According to r²SCAN, Ca2Li2SeTeF2 [P4mm] has a lowest optical phonon at the zone centre (negative if imaginary) of 82.74 cm⁻¹, a mean electronic relative permittivity of 4.344, a long-wavelength refractive index (mean over directions) of 2.084 and a birefringence (extraordinary less ordinary index) of -0.164.
At the PET-OMat-S (machine-learned potential) level, ordered Mo0.75W0.25N [P-6m2, no. 187] (+1.6% [11-20] uniaxial strain) shows a lowest optical phonon at the zone centre (negative if imaginary) of 128.3 cm⁻¹.